{"formula": "amorphous SiO2 with 4.1 OH per nm²", "case": "HfCl4 adsorbed on a full inhibitor layer of butyl(dimethylamino)dimethylsilane (bound by SiMe2(nBu)(NMe2) + H* → SiC6H15* + C2H7N; 2.1 per nm²), 1.45 nm² cell", "xc": "transition-state theory on rev-vdW-DF2//r2SCAN+rVV10", "remark": "not checked against measurements; one patch of a glass that a learned potential made; the slab has a lower form; with estimated vibrations", "Arrhenius desorption activation energy of the intact molecule at 250 °C [eV]": 0.62, "base-10 logarithm of the rate constant for desorption of the intact molecule in s⁻¹ at 150 °C": 9.9, "base-10 logarithm of the rate constant for desorption of the intact molecule in s⁻¹ at 250 °C": 11.3, "base-10 logarithm of the rate constant for desorption of the intact molecule in s⁻¹ at 350 °C": 12.3}